DFT results

SevenNet-l3i5 (machine-learned potential) predicts that Ag3Pt4 [I4/mmm, no. 139] has a c44 of 42.93 GPa, an isotropic Poisson ratio (VRH) of 0.399, a longitudinal sound speed in the polycrystalline material of 3.820 km s⁻¹, a transverse acoustic velocity vT in polycrystalline form of 1.565 km s⁻¹ and a Debye temperature derived from elastic moduli of 207.1 K.

rVV10 predicts that C10H12N2O8S2 [P-1, no. 2] (biaxial ε∥ = -2%, (001) plane) has an E_strain of 0.488 meV atom⁻¹ and an average in-plane stress (tensile positive) of -0.418 GPa.